DFT results

formula  symmetry  system  method  remark  result
acac ligand fragmentation (acac* → CH3C(O)CC(CH3)O* + H*) on Ir(111)  -  acac: acetylacetonate  harmonic transition-state theory on r2SCAN+rVV10//rev-vdW-DF2  the same calculation in rev-vdW-DF2 missed its lab check on barriers  log10(k_f/s⁻¹) at 200 °C 9.2; log10(k_f/s⁻¹) at 300 °C 10.0; log10(k_f/s⁻¹) at 400 °C 10.5; log10 of the reverse rate constant in s⁻¹ at 300 °C, per site at unit coverages 4.0
BaTiO3 crystallized in a perovskite lattice  -  (001) film at +1% biaxial strain, space group Amm2  HSE06 on r2SCAN+rVV10 geometries  not checked against measurements  calculated bandgap 3.7 eV
InGaZnO4  P2/m  N on O's site next to a vacancy of Zn, Ga and Zn ordered in rows, charge -2, spin 1/2, on the O site with 2 Ga and 2 Zn at a mean 2.03 Å, about Cs symmetry, nucleus: Zn with 1 N at 1.95 Å and 4 O at 2.00 to 2.15 Å, 1.95 Å from the atom with the most spin  HSE  the isotropic part lacks core polarization  isotropic hyperfine coupling constant of ⁶⁷Zn -29.6 MHz; ⁶⁷Zn anisotropic hyperfine constant b (A∥ = a + 2b) -1.26 MHz
gaseous SiH(OMe)  -  name: hydrido(methoxo)silicon  B2GP-PLYP-D3(BJ)//ωB97X-D3(BJ)  not checked against measurements  vertical ionization potential 8.86 eV; adiabatic ionization energy (AIE) 8.28 eV; vertical EA 0.13 eV; electron affinity E(optimized neutral) − E(optimized anion) 0.32 eV; vertical detachment energy (VDE) of the anion 0.47 eV
Ga2O3 (amorphous)  -  Ga atom (neighbours O at 1.92, 1.97, 1.97, 1.99 and 2.05 Å; H at 1.72 Å; nearest metal Ga at 2.69 Å; 1.72 Å from the defect) at interstitial H (charge -1; as H on metal; nearest metals Ga at 1.7 Å, Ga at 1.8 Å, Ga at 2.6 Å, Ga at 3.2 Å and Ga at 3.4 Å)  HSE06 ΔSCF on r2SCAN geometries  not checked against measurements; a learned potential made the glass; usually not the lowest form at this charge; without the cell's charged background, about 0.2 eV higher per unit of positive charge  Ga 2p BE shift vs. mean Ga BE of the defect-free film -0.92 eV
gas-phase reaction Rh(Me-amd)(cod) + H2 → RhH(cod) + HMe-amd  -  Me-amd: N,N'-dimethylacetamidinato, cod: 1,5-cyclooctadiene  PBE0-D3(BJ)  not checked against measurements  ΔrH(298 K) 130.3 kJ/mol; entropy of reaction, ΔS_rxn (T = 298 K, P = 1 bar) 73 J/(mol K)
CuF* on Cu(111)  -  -  rev-vdW-DF2  -  shortest Cu-Cu bond length at the adsorbate/surface interface 2.35 Å; shortest F–Cu bond length between adsorbate and surface 2.07 Å; length of the Cu–F bond in the adsorbed state 1.93 Å
initially bare β-Si3N4(10-10), after replacing 6.0 N per nm² by 3 F each  -  1.32 nm² cell  RPBE//r2SCAN+rVV10  a rebuilt layer, which a real surface needn't reach  change in the vacuum level from the unmodified surface, with potentials aligned deep in the slab 0.83 eV
a-InGaZnO (In:Ga:Zn = 4:2:3)  -  Zn atom (bonded to 5 O; 2.29 Å from the defect) at an O vacancy holding one H (charge -1; as H on metal; the missing O was bonded to 2 In and 2 Zn; nearest metals In at 2.1 Å, Zn at 2.2 Å, Zn at 2.3 Å, In at 2.4 Å and In at 2.8 Å)  HSE06 on r2SCAN geometries  such values missed their lab check; a learned potential made the glass; it may ionize in a larger cell; metals trap two of the electrons, and in HSE06 such forms are almost never as stable as charge +1  QCC C_Q for Zn-67 21.3 MHz
the reaction Ru(acac)3(g) + 6 Al(CH3CH(CH2)CH3)3(g) → RuAl6(s) + Hacac(g) + 2 CH3CHCHC(CH3)O(g) + 18 CH3C(CH2)CH3(g) + 11/2 H2(g) + 2 H2O(g)  -  Hacac: acetylacetone (enol), acac: acetylacetonate  optB88-vdW//rev-vdW-DF2  this method missed its lab check, putting depositions too far uphill  reaction energy from total electronic energies 10.45 eV; reaction free energy at 200 °C with each gas at 1 bar -7.51 eV; reaction free energy at 300 °C with each gas at 1 bar -10.79 eV; reaction free energy at 400 °C with each gas at 1 bar -14.08 eV
amorphous Ta2O5 with one added Mg atom  -  Fermi level at mid-gap  HSE06 on r2SCAN geometries  not checked against measurements; a learned potential made the glass  thermodynamically stable charge state 2 e
bare AlN(10-10)  -  Cl atom (bonded to Al, and to Al of the surface; one of 2 alike) of intact adsorbed AlCl3, coverage 1.08 per nm²  HSE06 ΔSCF on r2SCAN+rVV10 geometries  not checked against measurements; at best metastable, as a reacted form is lower  E_B(Cl 2p3/2) − E_B(Cl 2p3/2, Cl bonded to Al in AlCl3 gas) -2.20 eV
gas-phase reaction SiCl3(CH2CH2CH3) + Si(OH)(OSiH3)3 → Si(OSiH3)3(OSiCl2(CH2CH2CH3)) + HCl  -  second reactant: a molecular model of a lone silanol; surface modeled: silica  transition-state theory with Eckart tunneling on ωB97M-V//ωB97X-D3(BJ)  not checked against measurements; part of the path wasn't followed, so the barrier may be higher  log₁₀[k_∞(100 °C)/(cm³ molec⁻¹ s⁻¹)] -25.3; log₁₀[k_∞(200 °C)/(cm³ molec⁻¹ s⁻¹)] -23.8; log₁₀[k_∞(300 °C)/(cm³ molec⁻¹ s⁻¹)] -22.7; log₁₀[k_∞(400 °C)/(cm³ molec⁻¹ s⁻¹)] -22.0
GaAs  -  As vacancy, charge +1, no free-carrier scattering, 1e20 defects/cm³  HSE06 (partly with r2SCAN force constants) + T-matrix and Boltzmann transport  the same calculation in r2SCAN missed its lab check on dopants that give free carriers; the defect's scattering is probably a little low; a lower structure may have been missed; this charge state may not be the stable one  lattice thermal conductivity at 300 K with a boundary scattering length of 20 nm 4.70 W/mK; lattice thermal conductivity at 300 K with a boundary scattering length of 100 nm 7.54 W/mK; lattice thermal conductivity at 300 K with a boundary scattering length of 1000 nm 11.2 W/mK
4H-SiC  P63mc  Si on C's site next to a vacancy of C, 4H polytype, charge +1, spin 1/2, on the quasi-cubic site of C and the quasi-cubic site of C, about C1 symmetry  HSE  -  net spin magnetization summed over all C sites 0.34 electrons; net spin magnetization summed over all Si sites 0.66 electrons
Ge-doped o-ZrO2 (Pca2₁) at 12.5% of the cation sites, with the dopants layered in successive adjacent cation planes perpendicular to a  -  stress-free, Zr28Ge4O64 cell, single domain, axis 1 the long one and 3 along the polarization as counted from fluorite  r2SCAN+rVV10  not checked against measurements  C44 87 GPa; C55 72 GPa; C66 110 GPa